DFT results

crystal  space group  case  functional  remark  result
Zn at the Σ9 (114)[1-10] symmetric tilt grain boundary in bcc Mo  -  one solute atom per 0.84 nm²  r2SCAN  not checked against measurements  segregation energy to the free surface, referenced to a substitutional solute in bulk Mo, without solute migration to another surface site after cleavage (negative favours segregation) -1.67 eV
monoclinic hafnium(IV) oxide  -  W-on-Hf substitution (WHf), net spin moment: 2 μB for charge 0, 3 μB for charge -1  r2SCAN  this method missed its lab check  transition level ε(0/1-) measured from the VBM 4.20 eV; transition level ε(0/1-) measured down from the CBM 0.38 eV
amorphous InGaZnO₄  -  O atom (bonded to 2 Ga and 1 Zn; 2.94 Å from the defect) at an O vacancy (charge +2; the missing O was bonded to 2 In and 1 Ga; nearest metals In at 2.3 Å, In at 2.5 Å, Ga at 3.0 Å, In at 3.2 Å and Ga at 3.4 Å)  r2SCAN  not checked against measurements; a learned potential made the glass; without the cell's charged background, about 0.2 eV higher per unit of positive charge; with the core hole its sign may differ  initial-state ΔBE(O 1s) vs. the O mean in the defect-free film 0.65 eV; initial-state O 1s core-level binding energy shift relative to the same atom in the defect-free structure 0.54 eV
CN/RuAl(100) adlayer system with Al termination  -  1.07 nm² surface supercell  rev-vdW-DF2  not checked against measurements; at best metastable in rev-vdW-DF2; may be far too high, as forms that rebuild the surface were set aside  adsorbate formation energy, averaged over all adsorbates at 14.9/nm², with respect to CH₄(g), NH₃(g) and H₂(g) 3.20 eV
Cl-passivated Si(110)  -  reaction GeH4(g) + Cl* → H* + GeH3Cl(g) (exchange with a surface group; the two bonds swap partners) at a surface Si atom, surface cell area 1.25 nm²  r²SCAN+rVV10  not checked against measurements; includes the strain of a crowded layer  activation barrier relative to the adsorbed state 2.41 eV; saddle-point energy relative to the separated reactants 2.24 eV; reverse barrier from the adsorbed products 2.70 eV; overall reaction barrier, maximum energy rise from any state to a subsequent state, including product desorption 2.41 eV
amorphous Al2O3 with 7.2 OH per nm²  -  reaction C5H9O2* + H2 → tBuCOOH + H* at a full inhibitor layer of pivalic acid (bound by tBuCOOH + OH* → C5H9O2* + H2O; 3.6 per nm²), 1.11 nm² cell, gas at 10 Pa  transition-state theory on r²SCAN+rVV10  this method missed its lab check on layers' densities and losses; a higher saddle may lie on the way; one patch of a glass that a learned potential made; the loss may only thin the layer; the slab has a lower form  log10 of the site-normalized net reaction rate in s⁻¹ at 150 °C, with competing channels neglected -18.2; log10 of the site-normalized net reaction rate in s⁻¹ at 250 °C, with competing channels neglected -13.2; log10 of the site-normalized net reaction rate in s⁻¹ at 350 °C, with competing channels neglected -9.8; log10 of the site-normalized net reaction rate in s⁻¹ at 450 °C, with competing channels neglected -7.4
CH3CH2C(C)(O)CHCC adsorbed on Ru(10-15)  -  -  rev-vdW-DF2  this method missed its lab check  ΔE_f (vs. CH₄(g), H₂O(g), H₂(g)) 5.54 eV
cubic aluminum monophosphide  -  -  rev-vdW-DF2  not checked against measurements; has imaginary modes  harmonic formation enthalpy at 298 K relative to solid Al and black P -0.673 eV atom⁻¹
low quartz (silicon(IV) oxide)  -  Re-on-Si substitution (ReSi)  r²SCAN with HSE06 band edges  spin-orbit coupling matters here, and is left out; less sure for a partly filled d or f shell; an unsure finite-size correction; the host's gap may be too narrow  transition level ε(2+/1+) measured from the VBM 1.63 eV; transition level ε(2+/1+) measured down from the CBM 6.16 eV
orthorhombic TiCu₃  Pmmn  r2SCAN-optimized geometry with lattice parameters a < c < b  PBEsol + Boltzmann transport with a constant relaxation time  the same calculation in r2SCAN missed its lab check on Hall coefficients for a constant mean free path; the mean Hall coefficient's sign depends on the scattering that is assumed; so anisotropic that a polycrystal's value can lie far from the mean  295 K ordinary Hall coeff. (low field, B along a, − for electrons, + for holes) -1.77 ×10⁻¹⁰ m³/C; ordinary R_H (B ∥ b, B → 0, 295 K) -0.378 ×10⁻¹⁰ m³/C; R_H (ordinary, B → 0, B ∥ c, T = 295 K, negative if electron-like) -0.453 ×10⁻¹⁰ m³/C; orientationally averaged weak-field ordinary Hall coefficient at 295 K -0.868 ×10⁻¹⁰ m³/C
SiO2 on the polar faces of 4H-SiC  -  interstitial C (charge +2; 1.4 Å into the amorphous SiO2 from the interface at the Si face (0001) of 4H-SiC; nearest its centre are C at 0.0 Å, H at 1.1 Å and O at 1.2 Å) in a stack  PBEsol on HSE06 geometries  atoms' shifts narrowly missed their lab check; one small model of the interface; a bond of the stack has broken  initial-state O 1s BE with the defect minus that without it, for one atom 2.8 Å from the defect center 1.37 eV; initial-state C 1s BE with the defect minus that without it, for one atom 2.9 Å from the defect center 1.63 eV; initial-state Si 2p BE with the defect minus that without it, for one atom 3.2 Å from the defect center 2.26 eV; initial-state O 1s BE with the defect minus that without it, for one atom 3.2 Å from the defect center 0.93 eV; initial-state Si 2p BE shift due to the defect for the atom with the lower of 2 distinct values 3.4 Å from its center 1.08 eV; change in Si 2p binding energy on introducing the defect (initial-state model, single atom, higher in value of 2 kinds of site 3.4 Å from the defect centre) 1.14 eV
amorphous indium-gallium oxide (1:5 In:Ga)  -  Ga atom (bonded to 5 O at 1.87 to 1.95 Å), pristine, quenched model 2  r2SCAN  such values missed their lab check; a learned potential made the glass  ⁷¹Ga C_Q 7.4 MHz; quadrupole asymmetry parameter η 0.55
the reaction TiBr4* + Si* → TiBr3* + SiBr* on Si-terminated TiSi(210) (axes b < c < a)  -  -  rev-vdW-DF2  this method missed its lab check  barrier height from the separately adsorbed reactants 0.58 eV
zinc-blende gallium monophosphide  F4̄3m  interstitial Li (Liᵢ), ground-state configuration along the migration path  PBEsol  not checked against measurements  charge-state +1 relaxation volume, Fermi level pinned to the valence band edge 8.7 Å3; V_rel (q = +1, E_F = CBM) 5.3 Å3
the reaction Mo(NH3)(CO)* → Mo(NH2)(CO)* + H* on Mo/N-terminated β-Mo2N(001)  -  -  rev-vdW-DF2  this method missed its lab check  transition-state energy relative to the adsorbed reactant 0.90 eV
orthorhombic ZrBi  Cmcm  r²SCAN geometry, a < b < c setting  r2SCAN  -  areal ballistic conductance for transport normal to the (111) plane 0.239 ×10¹⁵ S/m²